Simulation summary

| Compound | Symmetry | System | Method | Remark | Result | observed |
|---|---|---|---|---|---|---|
| YSi2VO8 | I-4m2, no. 119 | at the lattice parameters of InSi2VO8 | RPBE | - | theoretical lowest direct bandgap 0.911 eV | - |
| KNaAl2Te4 | I422, no. 97 | +3% [001] uniaxial strain, lateral dimensions fixed | PBEsol | without LO-TO splitting | top zone-centre optical mode 326 cm⁻¹ | - |
| murashkoite (iron monophosphide) | - | +2% (001) biaxial strain, out-of-plane dimension fixed | PBEsol | not the ground state | net spin moment 0.20 μB/atom | - |
| wurtzite indium nitride | P6_3mc, no. 186 | +1.5% (0001) biaxial strain, out-of-plane dimension fixed | PBEsol | - | strain energy 6.209 meV atom⁻¹; mean in-plane stress (negative in compression) 4.540 GPa | - |
| cubic perovskite BaFeO3 | - | NM calculation | revPBE | doubtful: it includes the strain energy of another functional's geometry | energy relative to the ferromagnetically initialized state 1139 meV per Fe atom | - |
| KRbInNaCl6 | F-43m, no. 216 | - | PET-OMat-S (machine-learned potential) | - | frequency of the lowest Γ-point optical mode (negative values denote imaginary frequencies) -57.38 cm⁻¹ | - |
| Ag2HgSn | F-43m, no. 216 | - | r2SCAN | - | cell volume per atom 21.1 Å³ per atom | - |
| Mo2SSe3 | - | 2D slab | LDA | doubtful | ionization energy 5.86 eV | - |
| TaNb2C3 | C2/m | - | PBEsol | - | cell volume per atom 11.0 Å³ per atom | - |
| half-Heusler LuNiBi | - | -1.5% (001) biaxial strain, out-of-plane dimension fixed | PBE | - | frequency of the lowest Γ-point optical mode (negative values denote imaginary frequencies) 125.0 cm⁻¹ | - |
| Mn2HgSn | Pmmm, no. 47 | - | PET-OMat-S (machine-learned potential) | not the ground state | bulk modulus 52 GPa | - |
| MoW3S2Se6 | - | 2D slab, both in-plane lattice constants changed by -3% | HSE06@PBE | - | theoretical lowest direct bandgap 2.009 eV | - |
| Ni3ZnO4 | Pm-3n, no. 223 | - | r2SCAN | - | cell volume per atom 9.2 Å³ per atom | - |
| Ga3AlN4 | P3m1, no. 156 | (0001) biaxial strain, ε = +1% | r2SCAN | - | frequency of the lowest Γ-point optical mode (negative values denote imaginary frequencies) 112.2 cm⁻¹ | - |
| InBNP | P3m1, no. 156 | - | PBEsol | - | cell volume per atom 13.7 Å³ per atom | - |
| Li4Fe4As3Bi | P4mm | - | MACE-MPA-0 (machine-learned potential) | - | cell volume per atom 15.5 Å³ per atom | - |
| 3C-silicon carbide | F-43m, no. 216 | +3% uniaxial strain parallel to [110] | GLLB-SC | - | hole conductivity effective mass (directional harmonic mean) 0.537 mₑ | unstrained SiC (3C, F-43m): hole mass 0.45 m_e |
| Na2CoAlO4 | C2/m | -2.4% uniaxial strain along [001], other dimensions held | PBEsol | - | mean nearest-neighbour (NN) spacing 2.000 Å; d_min(Co–first shell) 1.925 Å; distance from Co to its farthest first-shell neighbor 1.931 Å | - |
| CuCr4AlS8 | F-43m | - | SevenNet-l3i5 (machine-learned potential) | - | heat of formation -0.79 eV per atom | - |
| anti-Ruddlesden-Popper Ca4Sb2O | I4/mmm | -2% biaxial strain in the (001) plane | PBEsol | - | strain along the (001) plane normal 1.228 % | - |
| GaAl2N3 | I-4m2, no. 119 | - | PET-MAD-S 1.6 (machine-learned potential) | - | Hill shear modulus 124.8 GPa; polycrystalline Young's modulus (Hill) 309.0 GPa; C11 402.2 GPa; C12 38.33 GPa; C13 148.8 GPa; C33 290.0 GPa | - |
| zirconium disulfide | - | 2D slab | r2SCAN | - | ionization energy 6.80 eV | - |
| CoPdSi2 | P2_1, no. 4 | +2.4% uniaxial strain parallel to [100] | PBEsol | - | near-Fermi-level density of states (DOS, window half-width ≈ 0.2 eV) 0.423 states/eV per atom; strain energy 2.905 meV atom⁻¹; uniaxial stress (tension positive) 2.950 GPa | - |
| tin carbide | P6_3mc, no. 186 | - | LAK | doubtful: it includes the strain energy of another functional's geometry | heat of formation 0.73 eV per atom | - |